Compound  Case  Theory  Remark  Result
CH3CH2OH on Ru(0001) with 0.6 p-cymene nm⁻² preadsorbed  1.59 nm² cell, cymene: p-cymene  optB88-vdW//rev-vdW-DF2  the same calculation in rev-vdW-DF2 missed its lab check on clean surfaces  Ead (negative = bound) -0.81 eV
amorphous multicomponent oxide with In, Ga and Zn cations in a mole ratio of 1:3:6  Zn atom (bonded to 4 O; 3.67 Å from the defect) (the higher in coupling of 2 such) at interstitial H (charge -1; as H on metal; nearest metals Zn at 1.7 Å, Zn at 1.9 Å, Zn at 2.0 Å, Zn at 3.1 Å and Zn at 3.4 Å)  LAK on r2SCAN geometries  such values missed their lab check; a learned potential made the glass; usually not the lowest form at this charge; includes a lasting rearrangement of the glass  nuclear quadrupole coupling constant C_Q of ⁶⁷Zn 19.2 MHz